Simulation summary

Q: What does r2SCAN+rVV10 give for a surface Al atom (bonded to Al, and to 2 O, Cl and Mo of the adsorbate; 2.0 Å above the adsorbate-free surface's top heavy atom) beside the adsorbed product of the step MoO2Cl* → MoO2* + Cl* (earlier: MoO2Cl2 dissociates at its bond to Cl) on bare Al(111) (coverage 0.91 per nm²) (remark: the product may have lower forms)?
A: The bond length Al-Al is 2.87 Å, the shortest bond length Al-O (to the adsorbate) is 1.73 Å, the longest bond length Al-O (to the adsorbate) is 1.74 Å, the bond length Al-Cl (to the adsorbate) is 2.09 Å and the bond length Al-Mo (to the adsorbate) is 2.66 Å.